Computed values

wurtzite GaN, Fe_Ga–Cd_Ga, charge 0, spin 2, about C1 symmetry, nucleus: Ga with 4 N at 1.93 to 1.99 Å, 3.17 Å from the atom with the most spin by HSE06 hybrid DFT (remark: the isotropic part lacks core polarization) -> smallest-magnitude principal value of the ⁶⁹Ga hyperfine tensor 11.9 MHz, ⁶⁹Ga A-tensor eigenvalue of intermediate magnitude 12.2 MHz, ⁶⁹Ga A-tensor eigenvalue of largest magnitude 13.2 MHz
amorphous SiO2 structure of typical density obtained via bond-switching moves, reaction Si-O + HBr → Si-Br + H-O of one molecule with one Si-O bond, attack on Si bonded to 4 O, cleaving one typical 1.6 Å bond to O that bridges 2 Si at 147° by r2SCAN+rVV10 (remark: this method missed its lab check on reaction energies; the glass is a bond-switching model; the attacked bond doesn't fully break) -> reaction energy ΔE referenced to the isolated molecule and the bare glass, negative if favorable 1.50 eV
BiSbTe3 [P2/m], Cd on Sb's site, an ordered alloy by HSE06 hybrid DFT (remark: this method missed its lab check) -> most positive stable charge 0.00 e, lowest stable charge state q -1 e
gaseous PtMe(cod), name: (1,5-cyclooctadiene)(methyl)platinum by binary-encounter-Bethe (BEB) theory on G0W0 levels//ωB97X-D3(BJ) (remark: not checked against measurements) -> peak electron-impact TICS 33.9 Å², E(σ_max) for electron-impact ionization 70 eV
amorphous Ga-Zn oxide (Ga:Zn = 1:5), Ga atom (with a share of the trapped electrons; neighbours O at 1.85, 1.93 and 1.96 Å; nearest metal Ga at 2.58 Å; 1.58 Å from the defect) at an O vacancy holding one H (charge -1; as H on metal; the missing O was bonded to 2 Ga and 1 Zn; nearest metals Ga at 1.4 Å, Ga at 1.6 Å, Zn at 1.7 Å, Zn at 3.2 Å and Zn at 3.3 Å) by r2SCAN meta-GGA (remark: a learned potential made the glass; it may ionize in a larger cell; metals trap two of the electrons, and in HSE06 such forms are almost never as stable as charge +1) -> defect-induced increase in the s-electron population of the atom's sphere 0.13
amorphous In-Ga-O with In:Ga = 1:1, O atom (bonded to 2 Ga; 2.94 Å from the defect) at interstitial H (charge +1; as a hydroxyl; nearest metals In at 2.5 Å, In at 2.6 Å, In at 2.7 Å, Ga at 2.8 Å and Ga at 2.8 Å) by r2SCAN meta-GGA (remark: not checked against measurements; a learned potential made the glass; includes a lasting rearrangement of the glass; without the cell's charged background, about 0.2 eV higher per unit of positive charge; with the core hole its sign may differ) -> O 1s XPS binding energy shift (initial-state approximation) referenced to the mean of all O sites in the defect-free film -0.79 eV, O 1s binding energy shift in the initial-state approximation, relative to the same atom without the defect -0.11 eV
ZnO (space group P6_3mc) doped with 5.9×10²⁰ cm⁻³ of Tl replacing 1.39% of the Zn atoms, periodic charge-neutral doping, pristine r2SCAN lattice constants, SOC not included by r2SCAN meta-GGA (remark: not checked against measurements; its carriers are neither clearly free nor bound; the conduction band edge is ill-defined) -> energy change from undoped to doped crystal for the lowest majority-spin sublevel of the conduction band minimum -0.337 eV, spectral weight of the lowest sublevel of the split conduction band edge (majority spin) 74 %, energy shift upon doping of the second-lowest majority-spin level of the split conduction band minimum 0.699 eV, second-lowest split CB-edge level spectral weight, majority spin 25 %
N on C's site with added H near the interface of nitrided SiO2 on the polar faces of 4H-SiC, 4H-SiC (0001) Si-face/SiO2 after nitridation, interface 1, 6.4 Å into the 4H-SiC by HSE06 hybrid DFT (remark: one site in one model; not checked against measurements) -> binding energy relative to an isolated H atom with the Fermi level at midgap of 4H-SiC (positive = bound) 0.48 eV, energy gain on capture of a neutral H atom from vacuum (Fermi level at the 4H-SiC conduction-band minimum, positive if exothermic) 2.05 eV
bixbyite In2O3, point defect Mg_In, 24d Wyckoff site with 6 oxygen neighbors, average site–O distance 2.19 Å by HSE06 hybrid DFT (remark: the host's gap may be too narrow; not checked against measurements) -> (+/-) charge transition level above the VBM 1.22 eV, (+/-) charge transition level below the CBM 1.39 eV
amorphous Ga-Zn-O with Ga:Zn = 5:1, H atom (of a hydroxyl; nearest O at 0.989 and 1.80 Å; its O has Ga at 1.92 Å (which has 5 O), Ga at 1.95 Å (4 O)) at interstitial H (charge +1; as a hydroxyl; nearest metals Ga at 2.4 Å, Ga at 2.4 Å, Ga at 2.4 Å, Ga at 2.5 Å and Ga at 2.9 Å) by HSE06 on r2SCAN geometries (remark: such values missed their lab check, which had only other elements; a learned potential made the glass) -> NQCC C_Q for ²H 0.218 MHz, EFG asymmetry parameter η 0.11
TiAl [P4/mmm], free-standing 1.71 nm diameter [110] nanowire, 4-atom-cell indexing, 40-atom axial period of stoichiometry Al20Ti20 by r2SCAN meta-GGA (remark: magnetic here, unlike the bulk, perhaps spuriously) -> max. site magnetic moment 1.21 Bohr magnetons, minimum local magnetic moment (negative if antiparallel to the largest) -0.28 Bohr magnetons, net total of the atom-resolved magnetic moments (40-atom cell) 12.06 Bohr magnetons
ZrSiO4 [I41/amd], vacancy of O, charge +1, spin 1/2, about Cs symmetry, nucleus: Zr with 7 O at 2.08 to 2.23 Å, 3.13 Å from the atom with the most spin by PBEsol on HSE06 geometries (remark: this charge is never the stable one; the isotropic part lacks core polarization) -> Zr-91 spin-dipolar hyperfine constant A_dip (A∥ = A_iso + 2A_dip) -3.02 MHz